CeRu2CP [#63], ε_biax = +2.25% in the (001) plane, all other strains zero
functional: DFT-r2SCAN
nearest-neighbor distance averaged over all atoms: 2.164 angstrom
shortest Ce nearest-neighbour distance: 2.704 angstrom
distance from cerium to the furthest atom in its first coordination sphere: 2.704 angstrom